compound, symmetry, theory, result, measured
tetragonal Sc4AsS3, "I4/mmm, tetragonal", r2SCAN, mass per unit volume 3.95 g cm⁻³; signed distance to the hull of all other phases (positive above) 9 meV atom⁻¹; cohesion energy 5.47 eV per atom; DOS at the Fermi level 0.45 per eV per atom, -
tetragonal SrLa2Te4, "I-42d, tetragonal", r²SCAN+rVV10, mass per unit volume 6.26 g cm⁻³; signed distance to the hull of all other phases (positive above) 0 meV atom⁻¹; cohesion energy 4.82 eV per atom, -
trigonal Ba8Ti3Nb4O24, "P3m1, trigonal", r²SCAN+rVV10, mass per unit volume 6.11 g cm⁻³; signed distance to the hull of all other phases (positive above) 23 meV atom⁻¹; cohesion energy 6.62 eV per atom, -
diamond-cubic Ge, Fd-3m, r²SCAN+rVV10, mass per unit volume 5.34 g cm⁻³; signed distance to the hull of all other phases (positive above) -1 meV atom⁻¹; cohesion energy 4.06 eV per atom, "density 5.323 g/cm³ (at STP), cohesive energy 3.85 eV per atom (experimental)"
trigonal FeTi5Nb18O36, "P3, trigonal", r²SCAN+U, mass per unit volume 5.37 g cm⁻³; signed distance to the hull of all other phases (positive above) 36 meV atom⁻¹; DOS at the Fermi level 0.12 per eV per atom, -
beta-Ge3N4, "P6_3/m, hexagonal", r2SCAN, mass per unit volume 5.27 g cm⁻³; cohesion energy 4.56 eV per atom, "Ge3N4 (rhombohedral, R-3): density 5.25 g/cm³ (pycnometry)"
half-Heusler YPdSb, -, r2SCAN, mass per unit volume 7.41 g cm⁻³; signed distance to the hull of all other phases (positive above) -141 meV atom⁻¹; cohesion energy 4.83 eV per atom, -
monoclinic Mg2BN2Br, "C2/c, monoclinic", r2SCAN, mass per unit volume 3.00 g cm⁻³; signed distance to the hull of all other phases (positive above) 6 meV atom⁻¹; cohesion energy 4.69 eV per atom, "Mg2BN2Br (monoclinic): density 3.004 g/cm³ (powder, X-ray density)"
cubic WIr7, "Fm-3m, cubic", r2SCAN, mass per unit volume 22.13 g cm⁻³; signed distance to the hull of all other phases (positive above) 41 meV atom⁻¹; cohesion energy 7.38 eV per atom; DOS at the Fermi level 0.63 per eV per atom, -
Ba2Zr3S8, C2/m, r²SCAN+rVV10, mass per unit volume 3.76 g cm⁻³; signed distance to the hull of all other phases (positive above) 52 meV atom⁻¹; cohesion energy 5.62 eV per atom, -
monoclinic La7ScNb24O72, "Cm, monoclinic", r2SCAN, mass per unit volume 5.02 g cm⁻³; signed distance to the hull of all other phases (positive above) 37 meV atom⁻¹; cohesion energy 6.85 eV per atom, -
rhombohedral Si2BAs, "R3m, rhombohedral", r²SCAN+rVV10, mass per unit volume 3.50 g cm⁻³; signed distance to the hull of all other phases (positive above) 184 meV atom⁻¹; cohesion energy 4.67 eV per atom, -
rhombohedral Sc2In2S, "R-3m, rhombohedral", r2SCAN, mass per unit volume 5.17 g cm⁻³; signed distance to the hull of all other phases (positive above) 103 meV atom⁻¹; cohesion energy 4.19 eV per atom; DOS at the Fermi level 0.56 per eV per atom, -
tetragonal UAs2, "P4/nmm, tetragonal", r²SCAN+rVV10, mass per unit volume 9.95 g cm⁻³; signed distance to the hull of all other phases (positive above) -60 meV atom⁻¹; cohesion energy 4.92 eV per atom; DOS at the Fermi level 0.47 per eV per atom, -
tetragonal Nb5GaSn2, "I4/mcm, tetragonal", r²SCAN+rVV10, mass per unit volume 8.80 g cm⁻³; signed distance to the hull of all other phases (positive above) -22 meV atom⁻¹; cohesion energy 5.82 eV per atom; DOS at the Fermi level 0.56 per eV per atom, -
half-Heusler TiPtGe, -, r2SCAN, mass per unit volume 9.97 g cm⁻³; signed distance to the hull of all other phases (positive above) -235 meV atom⁻¹; cohesion energy 5.71 eV per atom, -